crystal & symmetry & theory & R(450 nm) [%] & R(550 nm) [%] & R(633 nm) [%] & R(650 nm) [%] \\
\hline
Sr2PtSn3 & Cm & DFT (r2SCAN) & 52 & 55 & 53 & 52 \\
Sc2Ir5AlB2 & P4/mbm & DFT (r2SCAN) & 48 & 49 & 49 & 49 \\
Rh2MnIn & P4/mmm & DFT (r2SCAN) & 46 & 48 & 50 & 51 \\
tau7-Fe2Al3Si3 & - & DFT (r2SCAN) & 50 & 48 & 47 & 47 \\
CaLaAl & R-3m & DFT (r2SCAN) & 57 & 62 & 60 & 60 \\
Ba2Ag3Zn4In & P-4m2 & DFT (r2SCAN) & 64 & 68 & 71 & 71 \\
Sc12Ni6Bi & Im-3 & DFT (r2SCAN) & 49 & 53 & 51 & 49 \\
ScZr6Rh2 & C2/m & DFT (r2SCAN) & 53 & 57 & 59 & 60 \\
Cu2RhGe & Fmmm & DFT (r2SCAN) & 50 & 52 & 53 & 52 \\
Nb2RhSe6 & C2/m & r²SCAN+rVV10 & 38 & 35 & 38 & 39 \\
CaYAgAl & F-43m & DFT (r2SCAN) & 45 & 42 & 47 & 48 \\
Y3CoGa3Sn2 & P-62m & DFT (r2SCAN) & 54 & 52 & 52 & 52 \\
Rh8Pt & I4/mmm & DFT (r2SCAN) & 77 & 82 & 82 & 82 \\
BaCo2GeP & I4mm & DFT (r2SCAN) & 33 & 41 & 46 & 47 \\
Mg8Au6Al & R-3 & DFT (r2SCAN) & 64 & 66 & 64 & 64 \\
LaAg2Zn & Fm-3m & DFT (r2SCAN) & 37 & 63 & 70 & 70 \\